crystal  theory  DOS near E_F (about ±0.2 eV) [states/eV per atom]  mean carrier speed at the Fermi energy [10⁵ m/s]
B1 vanadium carbide  DFT (LDA)  0.552  4.730